First-principles data

With DD-r2SCAN, we obtain for Ni on Si's site in diamond cubic Si (Fd-3m) (net spin 1 μB at charge -1 and 2 μB at charge -2) (remark: the spin is unsure) a (−/2−) CTL above the VBM of 1.02 eV and a (−/2−) CTL below the CBM of 0.13 eV. Experiment gives Si (Fd-3m) a defect level above the valence band of 0.7 eV (for Ni, acceptor, second ionization level (E2)) and a defect level below the conduction band of 0.07 eV (for Ni, substitutional, double acceptor (-/2-), activation enthalpy, DLTS). With RPBE-D3//r2SCAN+rVV10, we obtain for MeOH adsorbed on hydroxylated monoclinic HfO2(001), with 7.6 bridging OH per nm² (associative (non-dissociative) adsorption at 0.95 nm⁻²) (remark: not checked against measurements) an electronic adsorption energy ΔE_ads, exothermic negative of -0.86 eV. Calculations on an O vacancy with added S near the interface of amorphous SiO2 on amorphous InGaZnO4 (model 2) (1.7 Å into the amorphous SiO2 from interface 1) with HSE06 (remark: one site in one model; includes a wider rearrangement of the stack; not checked against measurements) yield a passivation reaction energy (negative if exothermic) exchanging atoms with orthorhombic S8 (Fermi level at mid-gap of amorphous InGaZnO4) of -0.89 eV and an energy change on passivating with H2S and liberating H2 (negative if exothermic), EF at mid-gap of amorphous InGaZnO4 of -0.46 eV. Calculations on the gas-phase dissociation IrMe(CO)3 → Ir(CO)3 + CH3 with ωB97M-V//ωB97X-D3(BJ) (remark: not checked against measurements) yield a BDE at 0 K of 2.86 eV. With LDA, we obtain for La-V co-doped m-ZrO2 (P21/c), 6.25 cat% La and 6.25 cat% V (fully relaxed, single Zr28La2V2O64 SQS) (remark: not checked against measurements) a minimum pseudocubic lattice parameter of 5.101 Å, a bpc (apc ≤ bpc ≤ cpc) of 5.174 Å and a longest edge of the pseudocubic cell of 5.311 Å. Calculations on Ge_Ga in CuAu-I Ga0.5Al0.5As (ordered alloy, chemical potentials referenced to the elemental phases) with HSE06 (remark: not checked against measurements) yield a midgap formation energy of 1.15 eV, a favoured charge state with the Fermi energy at the middle of the band gap of 1 e and a formation energy in the +1 charge state with the Fermi level at the valence band maximum of 0.22 eV. With transition-state theory on optB88-vdW//r2SCAN+rVV10, we obtain for the reaction [C6H17N2Si]* + HfCl4 → Cl* + [C6H17N2Si]HfCl3* at a full inhibitor layer of bis(dimethylamino)dimethylsilane (bound by SiMe2(NMe2)2 → SiC6H17N2* + ½ H2; 0.7 per nm²) on bare (0001) face of cobalt (10 Pa gas pressure, 1.47 nm² cell) (remark: not checked against measurements; from a constrained structure, not a true saddle; other bonds change too; the product can fall back, so it assumes a further step that takes 1 s; with estimated vibrations) a log₁₀ of the net reaction rate per surface site (s⁻¹) at 150 °C, side reactions ignored of -7.7, a log₁₀ of the net reaction rate per surface site (s⁻¹) at 250 °C, side reactions ignored of -5.7 and a log₁₀ of the net reaction rate per surface site (s⁻¹) at 350 °C, side reactions ignored of -4.6. Calculations on the reaction H2O* + Cl* → HCl* + OH* on Si-terminated Mo5Si3(110) with rev-vdW-DF2 (remark: not checked against measurements) yield a ΔE_rxn (species adsorbed separately) of 0.83 eV. Calculations on *CH3CHC(O)CHCCHCHCH + *O → *CH3CHC(O)CHCCHCHC + *OH on Ru(0001) with rev-vdW-DF2 yield a breaking C-H bond distance at the TS of 1.49 Å, a dTS(H-O), forming bond of 1.31 Å, a modulus of the imaginary harmonic frequency of the transition structure on a rigid slab of 1618 cm^-1, a total net Bader charge of the adsorbed species in the TS geometry of -1.98 e and a zero-point energy correction to the forward activation energy of -0.14 eV. Calculations on the gas-phase dissociative electron attachment e⁻ + AlEtCl2 → AlEtCl⁻ + Cl with r2SCAN-D4//ωB97X-D3(BJ) (remark: not checked against measurements) yield a 0 K thermochemical threshold energy of 3.67 eV. Calculations on an O atom (bonded to 2 Ga and 2 Zn; 2.25 Å from the defect) at interstitial H (charge -1; as a hydroxyl; nearest metals Ga at 2.6 Å, In at 2.7 Å, In at 2.7 Å, In at 2.9 Å and Zn at 3.0 Å) in amorphous InGaZnO4 of low density (5.24 g/cm³) with HSE06 on r2SCAN geometries (remark: such values missed their lab check; a learned potential made the glass; metals trap two of the electrons, and in HSE06 such forms are almost never as stable as charge +1; includes a lasting rearrangement of the glass) yield a ¹⁷O C_Q of 3.22 MHz. Calculations on *Mo(CH3)Br3 + *H → *MoBr3 + *CH4 on Mo(110) with harmonic transition-state theory on optB88-vdW//rev-vdW-DF2 (remark: the same calculation in rev-vdW-DF2 missed its lab check on barriers; the path may rise further; only an estimate, as no saddle converged; a reactant or product has no intact minimum) yield a log10 k_fwd (s⁻¹ per site, unit coverages) at 200 °C of 2.4, a log10 k_fwd (s⁻¹ per site, unit coverages) at 300 °C of 4.4 and a log10 k_fwd (s⁻¹ per site, unit coverages) at 400 °C of 5.9. Calculations on rhombohedral InGaZnO4 (R3m) with Zr substituting for 11.1% of the Zn (1.4×10²¹ dopants per cm³) (Ga/Zn layer-ordered crystal, periodic neutral dopants, pristine r2SCAN cell, no SOC) with r2SCAN (remark: not checked against measurements) yield an EV(doped) − EV(undoped) with the host cores aligned of -0.202 eV, a Bloch character retained by the valence band edge of 67 %, a percentage contribution of zirconium to the valence band maximum (VBM) of 0.3 %, a shift of the conduction band minimum on doping, referenced to the host atomic cores of -0.053 eV, a fraction of spectral weight preserved at the conduction band edge of 98 % and an atom-projected weight of Zr at the conduction band edge EC of 0.7 %. Calculations on the aqueous conversion of [NbO(NH2OH)(OH)3(H2O)] (distorted octahedral, singlet, ligand bound by 1 O on N, protonated at amine N) to [NbO(NH2O)(OH)2] (trigonal bipyramidal, singlet, ligand bound by 1 O on N and 1 amine N) (balanced by liquid water; ligand, in any protonation state: hydroxylamine) with PBE0-D3(BJ)/SMD//B3LYP-D4 with no outer waters (remark: not checked against measurements) yield a standard Gibbs free energy change at 25 °C of -14.7 kJ/mol. Calculations on AlMe3 adsorbed on α-cristobalite SiO2(101) with 4.9 Si-CH3 per nm² (coverage 0.61 per nm², intact) with RPBE-D3//r2SCAN+rVV10 (remark: not checked against measurements; counts from the monomer, though the vapour can be largely dimers) yield an electronic adsorption energy ΔE_ads, exothermic negative of -0.41 eV. With rev-vdW-DF2, we obtain for surface-bound MoBr on silicon-terminated tetragonal MoSi2(112) a smallest bond length between Mo of the adsorbate and Si of the surface of 2.48 Å, a shortest bond between an Mo atom of the adsorbate and an Mo atom of the surface of 3.23 Å and a Mo-Br bond length of the adsorbed species of 2.43 Å. Calculations on shandite-type Pd3Tl2S2 (at the r2SCAN equilibrium geometry) with LAK + Boltzmann transport with a constant mean free path (remark: not checked against measurements) yield a transverse orbital magnetoresistance Δρ/ρ at Bλ = 100 T nm (averaged over three axes) of 3.1 %, a transverse orbital magnetoresistance Δρ/ρ at Bλ = 1000 T nm (averaged over three axes) of 88 %, a longitudinal orbital magnetoresistance Δρ/ρ at Bℓ = 100 T nm, averaged over three axes of 1.8 % and a longitudinal orbital magnetoresistance Δρ/ρ at Bℓ = 1000 T nm, averaged over three axes of 42 %. With HSE06//r2SCAN+rVV10, we obtain for originally adsorbate-free β-Si3N4(10-10) with 2.3 × 10¹⁴ N atoms/cm² each replaced by 3 Cl (1.32 nm² supercell) (remark: a rebuilt layer, which a real surface needn't reach) an E_vac(modified) − E_vac(unmodified), each relative to the potential deep in the slab of 0.15 eV. With LAK + defect scattering theory, we obtain for interstitial Si in RuSi (Pm-3m) (remark: not checked against measurements; may not be converged with the cell's size) a dilute-limit defect resistivity per at.% of 18.4 μΩ cm per at.%. Calculations on wurtzite AlN co-doped with Ca (8.33% of cation sites) and Hf (8.33% of cation sites) ((0001) film, 0% biaxial strain, one Al40Ca4Hf4N48 SQS) with r2SCAN+rVV10 (remark: not checked against measurements) yield an a lattice parameter of 3.203 Å and a unit-cell parameter c of 5.044 Å. Calculations on the gas-phase dissociative ionization e⁻ + 1,4-C6H4(NH2)2 → C6H6N (SMILES Nc1cc[c]cc1) + NH2⁺ + 2 e⁻ (parent molecule: 1,4-diaminobenzene) with PBE0-D3(BJ)//ωB97X-D3(BJ) yield a 0 K thermochemical threshold energy of 15.46 eV. Calculations on the reaction Rh(acac)(CO)2* → Rh(CH3C(O)CHC(CH2)O)(CO)2* + H* on Rh(211) (acac: acetylacetonate) with RPBE//rev-vdW-DF2 (remark: this method puts whole depositions too far uphill) yield a ΔE_rxn (species adsorbed separately) of 0.03 eV. With r2SCAN-D4/SMD//B3LYP-D4 with 12 explicit outer waters, we obtain for the acid dissociation [CoCl2(H2O)4]⁺ ⇌ [CoCl2(OH)(H2O)3] + H⁺ in water (remark: the same calculation in ωB97M-V/SMD missed its lab check; the method's mean absolute error on like measurements is 2.6 log units; a species often fell apart among outer waters) a pK_a at 25 °C of 4.5. With r2SCAN+rVV10//rev-vdW-DF2, we obtain for the reaction P2* → 2 P* on Si-terminated CoSi2(111) (remark: not checked against measurements) a ΔE_rxn (species adsorbed separately) of 0.35 eV. With binary-encounter-Bethe (BEB) theory on Hartree-Fock orbitals with an ωB97M-V threshold, we obtain for gaseous Ir(Me-amd) (name: (N,N'-dimethylacetamidinato)iridium) (remark: not checked against measurements; Hartree-Fock's electronic state may differ from DFT's) a total electron ionization cross section at 8 eV of 0.806 Å², a total electron ionization cross section at 10 eV of 2.15 Å², a total electron ionization cross section at 12 eV of 3.71 Å², a total electron ionization cross section at 15 eV of 6.10 Å², a total electron ionization cross section at 20 eV of 10.5 Å² and a total electron ionization cross section at 30 eV of 16.9 Å². With CCSD(T)//ωB97X-D3(BJ), we obtain for the gas-phase dissociative ionization e⁻ + Ru(C2H4) → Ru⁺ + C2H4 + 2 e⁻ (remark: not checked against measurements; an atom's spin-orbit lowering may be too small) a 0 K thermochemical threshold energy of 8.66 eV. With rev-vdW-DF2, we obtain for C-for-Se substitution in suspended single-layer penta-PdSe2 (remark: not checked against measurements) a formation energy when neutral (from graphite and solid Se) of 3.07 eV. With r2SCAN, we obtain for interstitial O near the a-HfO2/a-InGaZnO4 interface (0.5 Å into the amorphous HfO2 from interface 1, bonded to 1 O + 1 Zn at charge +2, bonded to 1 Hf + 1 In + 1 Zn at charge -2) (remark: one site in one model; a metastable level in HSE06; the glass itself may hold the carrier; includes a wider rearrangement of the stack; the defect moves or rebonds away from this site; not converged with the cell's size; its depth differs with its charge; the same calculation in HSE06 missed its lab check) an E(-1/-2) − EV, with EV of amorphous InGaZnO4 of 0.63 eV. Calculations on the aqueous cleavage of the Si-O bond of Si(OH)3-OSiF3 (a cluster model of SiO2) by OH⁻ (3 further explicit waters, etchant at 1 mol/L, associative path) with ωB97M-V/SMD//B3LYP-D4 (remark: this method missed its lab check) yield an E_elec(RC) rel. to isolated reactants of -105.7 kJ/mol, an electronic energy of the first transition state (Si–O bond formation with 2 hydrogen transfers) with respect to the isolated reactants of -54.7 kJ/mol, an adduct-intermediate electronic energy measured from the reactants at infinite separation of -109.3 kJ/mol, an electronic energy of the silicon–oxygen bond cleavage transition state (TS2) referenced to the infinitely separated reactants of -96.0 kJ/mol and an electronic energy of the product complex relative to the isolated reactants of -126.2 kJ/mol. Calculations on a hydroxyl's O at interstitial H (charge -1; with two electrons trapped on metals) in amorphous multicomponent oxide with In, Ga and Zn cations in a mole ratio of 10:1:1 with r2SCAN ΔSCF (remark: a learned potential made the glass; without the cell's charged background, about 0.2 eV higher per unit of positive charge; most sites may ionize in a larger cell; some sites aren't minima in HSE06; most sites include a lasting rearrangement of the glass; most sites are probably less stable than at charge +1) yield a mean O 1s core-level binding-energy shift over 17 sites (relative to the O mean in the defect-free film) of 1.48 eV, a XPS binding-energy shift of O 1s from the oxygen average in the defect-free film (lowest value among 17 sites) of 0.45 eV, a highest O 1s core-level shift among 17 sites, relative to the mean O 1s binding energy of the defect-free film of 2.20 eV, an avg. ΔBE(O 1s) (4 sites bonded to 2 In, vs. mean O BE of the defect-free film) of 1.19 eV, a ΔBE(O 1s) vs. the defect-free film's O mean, avg. of the 3 sites bonded to 2 In + 1 Zn of 1.65 eV and an avg. ΔBE(O 1s) (7 sites bonded to 3 In, vs. mean O BE of the defect-free film) of 1.49 eV. With r2SCAN+rVV10, we obtain for a shorted MFM stack of CoAl(110)/o-Hf0.5Zr0.5O2(001) (Pca21)/CoAl(110) (8 cation planes thick, ordered alloy, CsCl-type CoAl strained to fit the film, abrupt single-domain model, polarization counted from cubic fluorite, at the interface that the polarization points toward) (remark: not checked against measurements; the electrode is strained by up to 6.9%; the film reconstructed here) an area-normalised count of contacts from film zirconium to electrode aluminum of 10.1 per nm², a shortest Zr(film)–Al(electrode) distance of 2.80 Å, an average length of interfacial contacts between Zr atoms of the film and Al atoms of the electrode of 3.09 Å, an area-normalised count of contacts from film hafnium to electrode aluminum of 10.1 per nm², a shortest Hf(film)–Al(electrode) distance of 2.81 Å and an average length of interfacial contacts between Hf atoms of the film and Al atoms of the electrode of 3.11 Å. With HSE06 on r2SCAN+rVV10 geometries, we obtain for wurtzite-structure GaN ((0001) epitaxial film, biaxial strain of +1%, spatially uniform P reversal passing through hexagonal BN-like layers) a theoretical bandgap energy (at the transition state) of 3.11 eV.